Simulation summary

[hybrid DFT (HSE06)] wurtzite AlN (P63mc), O on N's site next to Ti on Al's site, charge +1, spin 1/2, about Cs symmetry, nucleus: Al with 4 N at 1.88 to 1.89 Å, 3.23 Å from the atom with the most spin (remark: the isotropic part lacks core polarization): a_iso(²⁷Al) = 18.7 MHz, b(²⁷Al) = (A_∥ − A_iso)/2 = 1.39 MHz